Computed values

clean (110) surface of tungsten, reaction MoO2Cl2 → MoO2Cl* + Cl* at a full inhibitor layer of butanethiol (bound by BuSH → C4H9S* + ½ H2; 6.1 per nm²), simulation cell cross-section 1.48 nm²; r2SCAN+rVV10 (remark: the inhibitors move aside, over an unknown barrier); Bader charge on the reacting Mo atom in the transition state: 1.53 e; Bader charge on the reacting Cl atom in the transition state: -0.64 e